Simulation summary

C10H26Cl2N6NiO8 in P-1
functional: r²SCAN+rVV10
per-atom electron population of the occupied N(2p) states: 3.5
barycentre of the filled part of the N 2p band referenced to the valence band edge Ev: -5.00 eV
per-atom electron population of the occupied H(1s) states: 0.5
barycentre of the filled part of the H 1s band referenced to the valence band edge Ev: -6.73 eV
per-atom electron population of the occupied Ni(3d) states: 8.2
barycentre of the filled part of the Ni 3d band referenced to the valence band edge Ev: -0.98 eV